Compound  Space group  System  Theory  Remark  Result
ordered Hf0.5Zr0.5O2  P21, monoclinic  Sc at the Hf position (Sc(Hf)), atomically ordered alloy  HSE06  not checked against measurements  most positive stable charge 1 e; lowest stable charge state q -1 e
m-hafnium oxide  -  Cu-Al pair (Cu(i)–Al(Hf)), ground-state configuration in each charge state  HSE06  not checked against measurements  change in defect formation energy at -1.5% volumetric strain under hydrostatic deformation, charge state +2, Fermi level at the VBM 15 meV; change in defect formation energy at +1.5% volumetric strain under hydrostatic deformation, charge state +2, Fermi level at the VBM -43 meV; change in defect formation energy at -2% biaxial strain in the (001) plane for charge state +2, with the Fermi level at the VBM -203 meV; change in defect formation energy at +2% biaxial strain in the (001) plane for charge state +2, with the Fermi level at the VBM -2 meV; ΔEf (q = +2, EF = E_VBM) at -1% strain under uniaxial stress along [100] -15 meV; ΔEf (q = +2, EF = E_VBM) at +1% strain under uniaxial stress along [100] 10 meV
amorphous In-Ga-Zn oxide (In:Ga:Zn = 1:3:2)  -  O atom (bonded to 2 Ga and 2 Zn; 3.99 Å from the defect) at interstitial H (charge +1; as a hydroxyl; nearest metals Zn at 2.3 Å, Ga at 2.3 Å, Zn at 2.8 Å, Ga at 2.9 Å and Ga at 3.0 Å)  r2SCAN  not checked against measurements; a learned potential made the glass; includes a lasting rearrangement of the glass; without the cell's charged background, about 0.2 eV higher per unit of positive charge; with the core hole its sign may differ  initial-state chemical shift of the O 1s binding energy from its mean in the defect-free film 0.73 eV; initial-state oxygen 1s core-electron binding energy minus that of the same atom without the defect 0.10 eV
clean Ge(001)-2×1  -  band of the symmetric As-H stretch of AsH2 bonded to Ge (one mode per cell) at the reacting site after the step AsH3(g) → AsH2* + H* (at the two atoms of one dimer (bare Ge and bare Ge)), 2.6 nm² cell  r2SCAN+rVV10  not checked against measurements; the product may have lower forms  IR band intensity per simulation cell (electric field along the surface normal) 0.1 km/mol